Crystal & System & Method & Remark & Minimum bond distance r$_{min}$(C–O) [Å] & Maximum C–O bond length [Å] & d_C-C [Å] & Height relative to the topmost heavy atom of the surface before adsorption [Å] \\
\hline
a-Si$_3$N$_4$ terminated by F (4.3 nm⁻²) and NH (4.3 nm⁻²) & C atom (in C2H3O2; bonded to 2 O and C) of reacted acetic acid (split into C2H3O2 (on Si) and H (on N)), adsorption density 0.86 nm⁻² & r2SCAN+rVV10 & one small patch, and a learned potential made the glass; the surface is metastable, as it has a lower form; other products may be lower & 1.23 & 1.30 & 1.50 & 0.9 \\